Computed values

Within DFT-PBEsol, As₃Bi₄S [#6] is found to have a mean atomic volume of 26 Å^3/atom.
Ga₂In₃Sr₃ [#63] was studied in DFT (r2SCAN), where its bulk modulus equals 39 GPa.
Al₄FeY [#51] was studied in DFT (r2SCAN), where its D_calc equals 4.09 g/cm3, its energy above the lowest-energy combination of other phases equals 42 meV atom⁻¹, its crystal binding energy relative to isolated atoms equals 4.26 eV per atom and its electronic density of states at the Fermi level N(E_F) equals 0.38 per eV per atom.
Within TASK, BeCdSe₂ [#33] is found to have a calculated offset of the lowest direct gap above the band gap from the TASK meta-GGA of 0.00 eV.
AlGeTe3 [R-3] (temperature: 300) was studied in r²SCAN+rVV10, where its maximum directional lattice thermal conductivity at room temperature from the Boltzmann transport equation with r2SCAN equals 5.19 W m⁻¹ K⁻¹, its mean κ_lat at room temperature with no phonon–isotope scattering (r2SCAN phonon BTE) equals 3.92 W m⁻¹ K⁻¹, its four-phonon scattering fraction for heat-carrying modes at room temperature from the Boltzmann transport equation with r2SCAN equals 5.3 %, its thermal-conductivity-weighted median phonon mean free path at room temperature from r2SCAN BTE calculations equals 46.4 nm, its lattice thermal conductivity along the a axis at room temperature from the Boltzmann transport equation with r2SCAN equals 5.19 W m⁻¹ K⁻¹ and its lattice thermal conductivity along the b axis at room temperature (BTE, r2SCAN) equals 5.19 W m⁻¹ K⁻¹.
Within DFT (r2SCAN), BaGa2As2O7 [Pnma] is found to have a mean atomic volume of 17 Å^3/atom.
Within G0W0 from r²SCAN, zinc-blende MgO is found to have a calculated min. direct gap (G0W0, incl. SOC) of 6.62 eV and a calculated energy of the minimum direct gap above E_g in G₀W₀ with SO coupling of 0.00 eV.
BiO₄Ta [#2] (temperature: 300) was studied in hybrid DFT (HSE06), where its c-axis lattice thermal conductivity at room temperature from the Boltzmann transport equation with HSE06 equals 2.19 W m⁻¹ K⁻¹.
B₂CaO₆Ti [#148] (temperature: 300, mass of: Ca, mass: 137.3) was studied in Boltzmann equation in r²SCAN, with Ca's mass set to 137.3, where its relative coherence contribution to the lattice thermal conductivity at room temperature (BTE, r2SCAN, one element's mass changed) equals 4.44 %, its relative weight of four-phonon processes in the scattering of heat-conducting phonons at room temperature after changing the mass of one atomic species (r2SCAN Boltzmann transport) equals 6.6 %, its phonon MFP at 50% κ_L accumulation at room temperature from the r2SCAN BTE with the atomic mass of one element modified equals 38.5 nm, its κ_L along a at room temperature (BTE, r2SCAN, one element's mass modified) equals 7.78 W m⁻¹ K⁻¹, its phonon thermal conductivity along the b axis at room temperature from r²SCAN Boltzmann transport calculations with the mass of one atomic species modified equals 7.78 W m⁻¹ K⁻¹ and its κ_ph ∥ c (300 K, phonon BTE, DFT-r2SCAN, modified mass for one element) equals 5.03 W m⁻¹ K⁻¹.
Within DFT (r2SCAN), InNi₂O₄ [#227] is found to have a D_calc of 6.43 g/cm3, an energy above the lowest-energy combination of other phases of 63 meV atom⁻¹, a crystal binding energy relative to isolated atoms of 4.63 eV per atom and an electronic density of states at the Fermi level N(E_F) of 0.45 per eV per atom.
Within hybrid DFT (HSE06), F₈Sb₂Zn [#12] is found to have a calculated direct band gap of 5.87 eV and a calculated E_g^SOC of 5.65 eV.
Within r²SCAN+rVV10, pyrite-type Ir₃Te₈ [#148] is found to have a shear modulus of 59 GPa and a Young modulus of 142 GPa.